Calculated properties

Calculations on WRuB (Pnma) (nonmagnetic calculation) with r2SCAN yield a volume of 12 Å^3/atom.
With r2SCAN, we obtain for CrNi3B4 (Cmc21) a ΔHf of -0.3 eV atom⁻¹.
With HSE06+D3, we obtain for K2PdS2 (Immm) a ΔHf of -1.1 eV atom⁻¹.
With PBE, we obtain for Hf2Ru3RhSi2 (Pn-3m) a shear modulus G of 60.9 GPa and an E of 167 GPa.
With HSE06, we obtain for Ba2CaF6 (Fm-3m) a theoretical bandgap of 8.0 eV.
With PBE, we obtain for Sc3Sn (Pm-3m) a density ρ of 4.56 g/cc, an energy above the convex hull of competing phases of 23 meV/atom, a cohesive energy per atom of 4.32 eV atom⁻¹ and a DOS at the Fermi level of 1.01 per eV per atom.
With HSE06, we obtain for KNaTe5 (Cmcm) a theoretical minimum direct band gap of 0.37 eV.
With HSE06, we obtain for K3Lu(O2)3 (R32) a volume of 33 Å^3/atom.
Calculations on Cs3NiO2(O2)2 (C2/m) with r2SCAN+U yield a theoretical bandgap of 0.6 eV.
With r2SCAN+U, we obtain for BaFeO2 (I4/mmm) a density ρ of 5.85 g/cc and an energy above the convex hull of competing phases of 65 meV/atom.
Calculations on Co5Pt (P-62m) with r2SCAN yield a volume of 12 Å^3/atom.
With HSE06, we obtain for ordered KI0.5Cl0.5 (P4/mmm) a theoretical bandgap of 4.2 eV.
Calculations on LaAl (Pm-3m) with PBE yield a volume of 28 Å^3/atom.
With HSE06, we obtain for rocksalt YAs a density ρ of 5.53 g/cc and an energy above the convex hull of competing phases of -277 meV/atom. Experimentally, it has a density of 5.59 g/cm³ (cubic).
Calculations on Ho3Ir2Cu4Si6 (I4/mmm) with r2SCAN yield a volume of 16 Å^3/atom.
With r2SCAN+U+rVV10, we obtain for TlTiCl3 (C2/m) a volume of 25 Å^3/atom.